PBE predicts that a (010)-oriented surface of hafnium zirconium oxide (HfZrO4) [P2_1/m, no. 11] (7.2 Å film) has a mean distance to the nearest neighbour of 2.022 Å, a distance between the film's outermost nuclei of 5.706 Å and a shortest distance between two atoms of 1.996 Å.
PBEsol gives a (100)-oriented surface of Ge2HfSi2Ti [C2, no. 5] (6.5 Å film) a mean distance to the nearest neighbour of 2.602 Å, a distance between the film's outermost nuclei of 4.533 Å and a shortest distance between two atoms of 2.505 Å.
PBE+D3(BJ) predicts that a free-standing 2D crystal of SeTeZr [P3m1, no. 156] (2 layers) has a mean distance to the nearest neighbour of 2.748 Å, a height between the outermost atoms of 9.779 Å and a mean spacing of the layers of 6.356 Å.
PBEsol gives a (10-10)-oriented surface of δ′-NNb [P6_3/mmc, no. 194] (5.1 Å film) a mean distance to the nearest neighbour of 2.113 Å, a distance between the film's outermost nuclei of 3.786 Å and a shortest distance between two atoms of 2.097 Å.
PBEsol predicts that a (100) film of CaBGeP (about 8 Å thick (on the ordered crystal's own axes), with Pb for the outermost Ge) has a mean distance to the nearest neighbour of 2.214 Å, a height between the outermost atoms of 6.742 Å and a distance from a replaced site to the nearest atom of the rest of the film of 2.563 Å.
r²SCAN predicts that the (100) surface of ThOs2Si2 [I4/mmm] (8.4 Å film) has a mean distance to the nearest neighbour of 2.506 Å, a distance between the film's outermost nuclei of 6.569 Å and a shortest distance between two atoms of 2.346 Å.
PBEsol gives a (100)-oriented surface of As3BIn2 [Imm2, no. 44] (7.8 Å film) a mean distance to the nearest neighbour of 2.247 Å, a distance between the film's outermost nuclei of 6.447 Å and a shortest distance between two atoms of 2.024 Å.
PBEsol gives a (100)-oriented surface of HfTi intermetallic [C2, no. 5] (6.6 Å film) a mean distance to the nearest neighbour of 2.829 Å, a distance between the film's outermost nuclei of 5.157 Å and a shortest distance between two atoms of 2.737 Å.
PBEsol gives the (010) surface of NaCoO2 [Pmmn] (8.6 Å film) a mean distance to the nearest neighbour of 1.983 Å, a distance between the film's outermost nuclei of 6.817 Å and a shortest distance between two atoms of 1.848 Å.
PBE gives the (100) surface of CaN2 [I4/mmm] (9.0 Å film) a mean distance to the nearest neighbour of 1.625 Å, a distance between the film's outermost nuclei of 7.411 Å and a shortest distance between two atoms of 1.203 Å.
PBE gives the (010) surface of Mo3WSi8 [Immm] (7.9 Å film) a mean distance to the nearest neighbour of 2.541 Å, a distance between the film's outermost nuclei of 6.333 Å and a shortest distance between two atoms of 2.526 Å.
PBEsol predicts that a (100) slab of AgOPTh (about 8 Å thick (on the ordered crystal's own axes), with Sn for the outermost Th) has a mean distance to the nearest neighbour of 2.318 Å, a height between the outermost atoms of 5.979 Å and a distance from a replaced site to the nearest atom of the rest of the film of 2.219 Å.